First-principles data

compound; space group; theory; spin polarisation of the current, negative for the minority spin [%]
Y₂ScGe₂; No. 127; r²SCAN; 22
NiRuTaTe₂; No. 4; r2SCAN+rVV10; 0.0
YPtGe; Pnma; r²SCAN; 0.0
Mn₃GaAs; No. 129; r²SCAN; 0.0